First-principles data

Within r²SCAN+U, CoTe6O13 [P-1] (remark: without LO-TO splitting) is found to have a highest optical phonon frequency at Γ of 782 cm-1.
Within DFT (r2SCAN), GaAl3N4 [Pm] is found to have a u_rms(Ga) along a at 298 K of 0.057 Å, a root-mean-square displacement of gallium atoms along b at 298 K of 0.055 Å, a root mean square atomic displacement (Ga, ∥ c, 298 K) of 0.055 Å, a u_rms(Al) along a at 298 K of 0.057 Å, a root-mean-square displacement of aluminum atoms along b at 298 K of 0.055 Å and a root mean square atomic displacement (Al, ∥ c, 298 K) of 0.055 Å.